DFT results

[r²SCAN+SOC] hexagonal Mg3Y3IrZn2 (P-62m, hexagonal), (10-10) facet, 6.2 Å film: density of states within about 0.2 eV of the Fermi level = 0.929 states/eV per atom
[LDA] hexagonal Ti2Co3Ge (P63/mmc, hexagonal), (10-10) facet, 4.2 Å film: density of states within about 0.2 eV of the Fermi level = 1.213 states/eV per atom
[HSE06+D3(BJ)] monoclinic VSnPtSe6 (Cm, monoclinic): density of states within about 0.2 eV of the Fermi level = 0.280 states/eV per atom, spin polarisation near the Fermi level = 35.18 %, largest spin moment on one atom = 1.818 μB
[HSE06] cubic Hf2MnRh (Fm-3m, cubic), (110) facet, 11.2 Å film: density of states within about 0.2 eV of the Fermi level = 0.304 states/eV per atom, spin polarisation near the Fermi level = -7.50 %, largest spin moment on one atom = 3.960 μB
[HSEsol] monoclinic Ti2CoIn (C2/m, monoclinic), (100) facet, 6.2 Å film: density of states within about 0.2 eV of the Fermi level = 0.419 states/eV per atom
[vdW-DF-C09] CaCrO3 (Pnma), (001) surface, 7.8 Å film (remark: not the ground state): density of states within about 0.2 eV of the Fermi level = 0.572 states/eV per atom, spin polarisation near the Fermi level = 99.90 %, largest spin moment on one atom = 2.295 μB
[HSE06] rhombohedral Pd2NiGe4 (R-3m, rhombohedral), (11-20) facet, 7.7 Å film: density of states within about 0.2 eV of the Fermi level = 0.295 states/eV per atom
[r²SCAN+rVV10] tetragonal Nb5Cr4Fe (P4/mmm, tetragonal): density of states within about 0.2 eV of the Fermi level = 0.810 states/eV per atom, spin polarisation near the Fermi level = -41.07 %, largest spin moment on one atom = 1.662 μB
[HSE03] rhombohedral CoCu5Sn6 (R-3, rhombohedral), (11-20) facet, 3.5 Å film (remark: doubtful): density of states within about 0.2 eV of the Fermi level = 0.399 states/eV per atom
[r2SCAN] LaScPd2Ga2 (P-3m1), (10-10) surface, 3.8 Å film (remark: doubtful): density of states within about 0.2 eV of the Fermi level = 1.171 states/eV per atom
[HSE06] CaYRh2 (P4/mmm): density of states within about 0.2 eV of the Fermi level = 0.328 states/eV per atom, mean Fermi velocity = 7.529 10⁵ m/s
[HSE06] trigonal RhPd2In6 (P-3m1, trigonal), (11-20) facet, 6.7 Å film (remark: doubtful): density of states within about 0.2 eV of the Fermi level = 0.407 states/eV per atom